Calculated properties

* near-interface P–H complex (P on the Si site) in Si4O5N2/Si(001), 3.5 Å into the Si from interface 1: r2SCAN (remark: one site in one model; its depth differs with its charge; not checked against measurements) H binding energy for a Fermi level at the top of the Si valence band, measured from interstitial H lying 5.5 Å into the Si (positive means bound) 0.11 eV, binding energy with respect to the hydrogen interstitial 5.5 Å deep in the silicon (positive when bound) for a Fermi level in the middle of the silicon band gap 0.72 eV, binding energy EB in the n-type limit (EF at the Si CBM, reference: H interstitial 5.5 Å into the Si, positive means bound) 1.17 eV